crystal & symmetry & case & method & remark & result \\
\hline
trigonal ordered SnS$_{1.5}$Se$_{0.5}$ & P3m1 & +3% biaxial strain in (0001), no Poisson relaxation & r²SCAN+D3(BJ) & - & energy relative to the unstrained cell 19.69 meV/atom; mean in-plane stress, positive in tension 4.224 GPa \\
tetragonal Cu2 Fe2 O5 S2 Sr3 & I4/mmm & (001)-plane biaxial strain: +2% & SevenNet-l3i5 (machine-learned potential) & - & energy relative to the unstrained cell 6.663 meV/atom; mean in-plane stress, positive in tension 3.516 GPa \\
RbKMoCl4Br2 & C2 & +1.2% uniaxial strain along [001] & MACE-MPA-0 (machine-learned potential) & - & energy relative to the unstrained cell 0.189 meV/atom; uniaxial stress, positive in tension 0.150 GPa \\
trigonal B1 Ga1 P2 & P3m1 & (11$\bar{2}$0)-plane biaxial strain: +0.8% & PET-MAD-S 1.6 (machine-learned potential) & - & energy relative to the unstrained cell 1.791 meV/atom; mean in-plane stress, positive in tension 2.223 GPa \\
triclinic ordered Cs$_{0.4}$Na$_{0.2}$Li$_{0.4}$Br & P1 & +3% strain applied along the [100] axis & PET-OMAD-S+D3(BJ) (machine-learned potential) & doubtful & energy relative to the unstrained cell 1.380 meV/atom; uniaxial stress, positive in tension 0.475 GPa \\
tetragonal intermetallic Ca$_2$NiAu$_3$Ga$_4$ & P$\bar{4}$m2 & (100)-plane biaxial strain: +2.4% & r²SCAN+rVV10 & doubtful & energy relative to the unstrained cell 9.250 meV/atom \\
cubic intermetallic TiMo$_3$ & Fm$\bar{3}$m & (111)-plane biaxial strain: +2% & EAM (force field) & - & energy relative to the unstrained cell 14.74 meV/atom; mean in-plane stress, positive in tension 7.211 GPa \\
tetragonal Ba2 Ge1 Pt4 Sb3 & P$\bar{4}$m2 & +2.4% biaxial strain in (110), no Poisson relaxation & DFT (r2SCAN) & - & energy relative to the unstrained cell 15.40 meV/atom; mean in-plane stress, positive in tension 4.146 GPa \\
orthorhombic barium cadmium arsenide Ba$_2$CdAs$_2$ & Ibam & sheared by +3% between the [001] and [010] axes & MACE-MPA-0 (machine-learned potential) & - & energy relative to the unstrained cell 1.127 meV/atom; shear stress 0.362 GPa \\
tetragonal intermetallic Ti$_2$Ag & I4/mmm & -0.75% strain applied along the [001] axis & EAM (force field) & - & energy relative to the unstrained cell 0.154 meV/atom; uniaxial stress, positive in tension -0.359 GPa \\
cubic intermetallic ZrFeCo$_4$ & F$\bar{4}$3m & (001)-plane biaxial strain: -2.4% & CHGNet 0.3.0 (machine-learned potential) & - & energy relative to the unstrained cell 8.329 meV/atom; mean in-plane stress, positive in tension -4.467 GPa \\
monoclinic indium(III) sulfide (In$_2$S$_3$) & Cc & -3% strain applied along the [010] axis & MACE-MPA-0 (machine-learned potential) & - & energy relative to the unstrained cell 2.298 meV/atom; uniaxial stress, positive in tension -0.863 GPa \\
Sr3In2O6 & I4/mmm & -0.75% biaxial strain in the (001) plane & MACE-MPA-0 (machine-learned potential) & - & energy relative to the unstrained cell 1.191 meV/atom; mean in-plane stress, positive in tension -1.574 GPa \\
tetragonal intermetallic Ti$_7$Bi & I4/mmm & +3% biaxial strain in (110), no Poisson relaxation & MACE-MPA-0 (machine-learned potential) & - & energy relative to the unstrained cell 24.95 meV/atom; mean in-plane stress, positive in tension 6.812 GPa \\
monoclinic Bi2 In5 P2 Sb1 & C2 & +1.5% biaxial strain in (001), no Poisson relaxation & PET-OMAD-S (machine-learned potential) & - & energy relative to the unstrained cell 4.372 meV/atom; mean in-plane stress, positive in tension 1.446 GPa \\
rhombohedral titanium telluride Ti$_3$Te$_4$ & R$\bar{3}$ & (0001)-plane biaxial strain: -1% & PET-OMat-S (machine-learned potential) & - & energy relative to the unstrained cell 0.700 meV/atom; mean in-plane stress, positive in tension -0.393 GPa \\
hexagonal intermetallic Pd$_2$Pb & P6$_3$/mmc & (0001)-plane biaxial strain: +2% & SevenNet-l3i5 (machine-learned potential) & - & energy relative to the unstrained cell 8.411 meV/atom; mean in-plane stress, positive in tension 3.468 GPa \\
tetragonal intermetallic Ca$_2$Au$_5$Al$_2$ & P4/mmm & +1% biaxial strain in (100), no Poisson relaxation & BLYP & - & energy relative to the unstrained cell 1.661 meV/atom; mean in-plane stress, positive in tension 1.215 GPa \\
Rb2Sn2O3 & R-3m & +1.2% shear strain between [1-100] and [0001] & DFT (PBEsol) & - & energy relative to the unstrained cell 0.127 meV/atom; shear stress 0.147 GPa \\
TlFeSe2 & C2/m & -1% uniaxial strain along [010] & MACE-MPA-0 (machine-learned potential) & not the ground state & energy relative to the unstrained cell 0.277 meV/atom; uniaxial stress, positive in tension -0.353 GPa \\
rhombohedral ordered InTe$_{0.5}$Se$_{0.25}$S$_{0.25}$ & R3m & (0001)-plane biaxial strain: +0.75% & r²SCAN+D3(BJ) & - & energy relative to the unstrained cell 0.790 meV/atom; mean in-plane stress, positive in tension 0.526 GPa \\
tetragonal Ba2 O1 Te1 & P4/nmm & (001)-plane biaxial strain: -2% & MACE-MPA-0+D3(BJ) (machine-learned potential) & - & energy relative to the unstrained cell 8.500 meV/atom; mean in-plane stress, positive in tension -2.215 GPa \\
alpha-silver antimony sulfide & C2/c & +2.4% biaxial strain in (100), no Poisson relaxation & DFT (PBEsol) & - & energy relative to the unstrained cell 5.797 meV/atom; mean in-plane stress, positive in tension 1.673 GPa \\
tetragonal lithium zinc oxide Li$_{10}$Zn$_4$O$_9$ & P4$_2$/nmc & (001)-plane biaxial strain: +1.5% & rigid-ion Morse (force field) & - & energy relative to the unstrained cell 1.565 meV/atom; mean in-plane stress, positive in tension 1.792 GPa \\